DFT results

Crystal  System  Theory  Effective mass of electrons [m_0]
molybdenum tungsten sulfide MoWS<sub>4</sub>  isolated sheet, +1.5% uniaxial strain in its plane, at right angles to a shortest lattice vector  LAK  0.39